First-principles data

formula  space group  functional  enthalpy of formation [eV/atom]
Sc₂Te₂Se  No. 36  r2SCAN+rVV10  -1.59
RhVS₄  No. 14  r2SCAN+rVV10  -0.75